DFT results

Crystal, Symmetry, Case, Method, Remark, Result
"amorphous Si2N2O surface terminated with 1.7 NH2, 3.4 OH and 3.4 NH groups per nm²", -, "reaction N-H* + BCl3 → N-BCl2* + HCl, 1.18 nm² supercell, gas pressure 10 Pa", transition-state theory on rev-vdW-DF2//r²SCAN+rVV10, this method missed its lab check on sticking probabilities; includes a surface proton's move; its edge-sharing tetrahedra may be unusually reactive; one patch of a glass that a learned potential made; the adsorbed by-product has given its proton to another atom; the slab has a lower form; with estimated vibrations, "log10 of the net rate per site in s⁻¹, ignoring competing reactions (150 °C) 4.3; log10 of the net rate per site in s⁻¹, ignoring competing reactions (250 °C) 4.3; log10 of the net rate per site in s⁻¹, ignoring competing reactions (350 °C) 4.3; log10 of the net rate per site in s⁻¹, ignoring competing reactions (450 °C) 4.1"
the reaction SiH2N(CH3)2* → SiHN(CH3)2* + H* on Si-terminated hexagonal MoSi2(10-11), -, -, optB88-vdW//rev-vdW-DF2, not checked against measurements; the surface itself rearranges, reaction energy (each species adsorbed separately) -0.51 eV
"the third transition state in the aqueous cleavage of the In-O bond of In(OH)2(H2O)-OZn(OH)(H2O)2 (a cluster model of an oxide of In, Ga, Zn or Sn, such as IGZO or ITO) by oxalic acid", -, "3 further explicit waters, etchant at 1 mol/L, a path on which the metal first binds the new group; at this point: In-O breaks", B3LYP-D4/C-PCM, -, In-O distance (bond to the leaving group) 3.293 Å; magnitude of the imaginary frequency 69 cm-1
gas-phase reaction SiMeCl3 + NH3 → SiCl3(NH2) + CH4, -, -, transition-state theory on CCSD(T)//PBE0-D3(BJ), not checked against measurements; the barrier from the reactants' complex may be much higher, log10 of the rate per molecule in s⁻¹ under 100 Pa of the co-reactant (200 °C) -21.4; log10 of the rate per molecule in s⁻¹ under 100 Pa of the co-reactant (300 °C) -17.2; log10 of the rate per molecule in s⁻¹ under 100 Pa of the co-reactant (400 °C) -14.3
OH-terminated amorphous SiO2 (4.1 OH nm⁻²), -, "tricarbonyl(trimethylenemethane)ruthenium adsorbed on a full inhibitor layer of 1,2,4-triazole (bound by triazole + OH* → C2H2N3* + H2O; 3.4 per nm²), 1.45 nm² supercell, gas pressure 10 Pa", transition-state theory on HSE06-D3(BJ)//r²SCAN+rVV10, not checked against measurements; one patch of a glass that a learned potential made; the slab has a lower form; with estimated vibrations, "log10 of the equilibrium fractional coverage by the intact molecule, ignoring reactions (250 °C) -8.6"
rutile SnO2, P42/mnm, "N on O's site, charge -1, no free-carrier scattering, 1e20 defects/cm³", HSE06 (partly with r²SCAN force constants) + T-matrix and Boltzmann transport, the same calculation in r2SCAN missed its lab check on dopants that give free carriers; the defect's scattering is probably a little low, mean phonon-defect scattering rate (1.5 THz) 0.073 ns⁻¹; mean phonon-defect scattering rate (2 THz) 0.29 ns⁻¹; mean phonon-defect scattering rate (3 THz) 4.4 ns⁻¹; mean phonon-defect scattering rate (4 THz) 13 ns⁻¹; mean phonon-defect scattering rate (6 THz) 20 ns⁻¹; mean phonon-defect scattering rate (8 THz) 33 ns⁻¹
"the aqueous oxidation of the Si-H bond of Si-H at a corner of a ten-atom cage cut from silicon and capped with H, as on a (111) face (a cluster model of silicon) by HO2⁻", -, "3 further explicit waters, etchant at 1 mol/L, multistep oxidation", r²SCAN-D4/SMD//B3LYP-D4, this method missed its lab check; the change with temperature is unreliable, "log10 of the Eyring rate per bond in s⁻¹ (80 °C, 1 mol/L of etchant) 5.7"
gas-phase dissociation TiMeF⁻ → TiMe + F⁻, -, -, ωB97M-V//ωB97X-D3(BJ), not checked against measurements, dissociation energy at 0 K 3.78 eV
wurtzite-type AlN with Sc substituting 50% of the cations in c-axis-oriented columns, -, unstrained Al24Sc24N48 supercell, r²SCAN+rVV10, this method missed its lab check; functionals disagree widely, electromechanical coupling kt² 39.0 %
tetragonal (P42/nmc) HfO2 with Sc on 3.12% of the cation sites and Nb on 3.12% of the cation sites, -, "stress-free, one quasi-random Hf30ScNbO64 cell", r2SCAN, the same calculation in r2SCAN+rVV10 missed its lab check; the tetragonal cell has distorted in this method, energy relative to the polar Pca21 phase 73.3 meV per formula unit
low-density amorphous InGaZnO4 (5.24 g/cm³), -, "Ga atom (bonded to 4 O; 2.91 Å from the defect) at an O vacancy holding one H (charge -1; as H on metal; the missing O was bonded to 2 Ga and 1 Zn; nearest metals Zn at 1.5 Å, Ga at 1.7 Å, Ga at 2.1 Å, In at 3.3 Å and In at 3.8 Å)", HSE06 on r²SCAN geometries, "such values missed their lab check; a learned potential made the glass; metals trap two of the electrons, and in HSE06 such forms are almost never as stable as charge +1", quadrupole coupling C_Q of ⁷¹Ga -17.8 MHz
antipolar Pbca phase of ZrO2 with Nd substituted on 12.5% of the cation sites and 3.12% of the O sites vacant for charge compensation, -, "σ = 0, single SQS configuration, Zr28Nd4O62", r²SCAN+rVV10, not checked against measurements; 4f levels left out, theoretical band gap (counting any defect levels) 4.1 eV
single gas-phase pair of neutral Mg and Cr atoms, -, "zero of energy at infinitely separated atoms, lowest electronic state obtained", scalar-relativistic MP2, not checked against measurements, interaction energy (0.15 Å apart) 9996.5 eV; interaction energy (0.2 Å apart) 5700.5 eV; interaction energy (0.25 Å apart) 3588.6 eV; interaction energy (0.3 Å apart) 2443.0 eV; interaction energy (0.35 Å apart) 1684.7 eV; interaction energy (0.4 Å apart) 1167.4 eV
beta-Si3N4, No. 176, "interstitial Zr (Zr_i) diffusion, path: the lowest for long-range travel along one line, charge +2", PBEsol, the supercell may bias an open shell's anisotropy; not checked against measurements, lowest principal value of the saddle's elastic dipole less the ground state's orientation average (positive if it expands the crystal) -4.7 eV; middle principal value of the saddle's elastic dipole less the ground state's orientation average (positive if it expands the crystal) -3.3 eV; highest principal value of the saddle's elastic dipole less the ground state's orientation average (positive if it expands the crystal) 5.0 eV
"Ta(NtBu)(NEt2)3 adsorbed on fluorinated wurtzite ZnO(10-10), with 11.9 F per nm²", -, "adsorbed as the whole molecule, 0.50 per square nanometre", HSE06-D3//r²SCAN+rVV10, "not checked against measurements; the surface is metastable, as it has a lower form; a bond of the surface opens", adsorption energy (negative if bound) -2.22 eV
surface dissociation step CH3C(CH2)CH2* + * → CH3C(CH)CH2* + H* on Al/Ir-terminated IrAl(110), -, -, rev-vdW-DF2, not checked against measurements, reaction energy (each species adsorbed separately) 0.10 eV
hexagonal GaN (P63mc) with S substituting for 2.78% of the N atoms (1.2×10²¹ cm⁻³), -, "periodically doped with neutral impurities, r2SCAN cell parameters from before doping, excluding SOC", LAK on r²SCAN geometries, not checked against measurements, Fermi level above the conduction band edge (undoped host with as many electrons in rigid bands) 1.299 eV; density of states at the Fermi level (undoped host with as many electrons in rigid bands) 2e+21 per eV per cm³
"aqueous conversion of [Cu(C3H6NO3)(H2O)2] (T-shaped, singlet, ligand bound by 1 amine N, protonated at alcohol O) to [Cu(C3H6NO3)(H2O)] (T-shaped, singlet, ligand bound by 1 amine N and 1 carboxyl O, protonated at alcohol O)", -, "balanced by liquid water; ligand, in any protonation state: L-serinate", ωB97M-V/SMD//B3LYP-D4 with 12 explicit outer waters and a learned potential's vibrations, not checked against measurements; unsure by about 10 kJ/mol, standard Gibbs energy change at 25 °C 10.0 kJ/mol
NiF2 adsorbate on Ni-terminated δ-Ni2Si(100) (lattice axes b < a < c), -, -, detailed balance with unit sticking on r²SCAN+rVV10//rev-vdW-DF2, "the same calculation in rev-vdW-DF2 missed its lab check on binding energies; a pose with a barely broken bond is lower; some starts fell apart, so it may be short-lived", log10 of the desorption rate constant in s⁻¹ (200 °C) -12.7; log10 of the desorption rate constant in s⁻¹ (300 °C) -7.6; log10 of the desorption rate constant in s⁻¹ (400 °C) -4.1
gas-phase abstraction reaction of H atoms with ScBr3 to give ScBr2 and HBr, -, -, ωB97X-D3(BJ), -, H-Br distance (new bond in the second product) 1.42 Å; H-Br Mayer bond order (new bond in the second product) 0.99
OH-terminated amorphous Al2O3 (7.2 OH nm⁻²), -, "reaction O-H* + MoOCl4 → O-MoOCl3* + HCl at a full inhibitor layer of bis(dimethylamino)dimethylsilane (bound by SiMe2(NMe2)2 + H* → SiC4H12N* + C2H7N; 1.8 per nm²), less one molecule per cell,, 1.11 nm² supercell, gas pressure 10 Pa", transition-state theory on r²SCAN+rVV10, not checked against measurements; one patch of a glass that a learned potential made; other bonds change too; the slab has a lower form; with estimated vibrations, log10 of the reverse rate constant in s⁻¹ (400 °C) 5.9; Arrhenius activation energy of desorption of the gaseous product (400 °C) 0.39 eV; log10 of the prefactor of desorption of the gaseous product in s⁻¹ (400 °C) 14.2; log10 of the rate constant of desorption of the gaseous product in s⁻¹ (400 °C) 11.3
CuAu-ordered GaAlAs2, P-4m2, "Ir on Al's site, an ordered alloy", HSE06, -, lowest stable charge -1 e
"2×1-reconstructed Si0.5Ge0.5(100) surface, one F per dimer atom", -, "etch step F2(g) → F (on a further Ge) + F (on the site's own Ge), with none of the surface's bonds parted (the first reaction of F2 near the Ge-Si dimer bond of (*Ge)2(*SiF)GeF), cell area 1.22 nm²", r²SCAN+rVV10, a structure isn't fully relaxed; its electronic state is in doubt; one random arrangement of the alloy, zero-point correction to the reaction energy (from the separated reactants to the product) 0.03 eV
2H-WSe2, No. 194, "Sb-on-Se substitution, using elemental reference phases for the atomic chemical potentials", rev-vdW-DF2 with HSE06 band edges, not checked against measurements, formation energy with Fermi level in mid gap 1.77 eV; most stable charge with Fermi level in mid gap -1 e